Task: estimate the r²SCAN+rVV10 result for B4As4S7 [P-1].
Answer: shear modulus 19 GPa and Young's modulus 47 GPa

Task: estimate the DFT-r2SCAN result for FeCoNiGa [F4̄3m].
Answer: shear modulus 80 GPa and Young's modulus 210 GPa